First-principles data

HSE06 run on a Si dangling bond (backed by three O) near the interface of SiO2 on Si(001) (model 4), 3.3 Å into the amorphous SiO2 from interface 1, total charge 0, reaction: Si• + HF → Si-F + H (remark: one path at one site in one model; the released atom ends up bonded, not free; not checked against measurements) finished: apparent reaction barrier measured from the isolated neutral dangling bond and gaseous HF = 0.78 eV
r²SCAN+rVV10 run on dangling bond on a Si atom with two Si-Ge bonds and one Si-O bond near the interface of a HfO₂/SiO₂ gate stack on Si₀.₇₅Ge₀.₂₅(001) pseudomorphically strained to Si, 0.4 Å into the Si0.75Ge0.25 from interface 4, the lower (001) face of Si0.75Ge0.25 against SiO2, total charge 0, reaction: Si• + HF → Si-F + H (remark: one path at one site in one model; the released atom ends up bonded, not free; an end point may not be fully relaxed; more than one step, with one saddle converged; not checked against measurements) finished: apparent reaction barrier measured from the isolated neutral dangling bond and gaseous HF = 0.52 eV
r²SCAN+rVV10 run on Ga DB (As_2O back-bonded) near Al₂O₃/GaAs(001) with Ga termination, 0.8 Å into the GaAs from interface 1, the upper cation-terminated (001) face of GaAs against Al2O3, total charge 0, reaction: among the atoms of Ga• + HF, a step that breaks As-Ga, Al-O and F-H and forms Al-F (remark: one path at one site in one model; a more direct path may be much lower; not checked against measurements) finished: apparent reaction barrier measured from the isolated neutral dangling bond and gaseous HF = -0.30 eV